Computed values

CdSiAsP (I212121) / HSE / calculated least direct gap: 1.83 eV